When NbPSe (Immm) is calculated with r²SCAN+rVV10, the enthalpy of formation is -0.9 eV per atom.
We ran r²SCAN+U on KSrFe2O3F3 (Pmma) and found that its enthalpy of formation is -2.6 eV per atom.